Calculated properties

According to r2SCAN+rVV10, the reaction GeCl2(g) + H* → GeHCl2* (insertion in a surface bond) at a surface Ge atom on Ge(001) surface with a 2×1 surface unit cell and H termination (2.56 nm² surface cell) has a d(Ge–Ge) at the TS (bond formed) of 2.57 Å, a R(Ge-H) in the transition-state geometry, new bond of 1.70 Å, a transition-state interatomic distance of the Ge–H bond broken in the reaction of 1.96 Å and a lower bound on ν‡ (imaginary mode, absolute value) of 238 cm-1.